formula	theory	length of the breaking Hf-Cl bond in the transition state [Å]	ν‡ (magnitude of the imaginary frequency, fixed slab) [cm⁻¹]	net adsorbate charge at the transition state from Bader analysis [e]	ZPE correction to Ea,fwd [eV]
reaction Hf(cyclo[CCHCHCHCH])(NH)Cl* → Hf(cyclo[CCHCHCHCH])(NH)* + Cl* on Hf/N-terminated HfN(100)	rev-vdW-DF2	3.40	67	-1.30	-0.02